DFT results

PbMg2Cl6 (space group P-31m), under biaxial strain of -1.5% in the (0001) plane by TASK => computed smallest direct gap 5.861 eV
In4NAsSb2 (space group P3m1) by SCAN => density of states within about 0.2 eV of the Fermi level 0.197 states/eV per atom
Zr4Cu (space group C2/m) by PBEsol => formation energy -0.04 eV per atom
Sc2Bi2BaO7 (space group R32) by SCAN+rVV10 (remark: doubtful: it includes the strain energy of another functional's geometry) => formation energy -2.50 eV per atom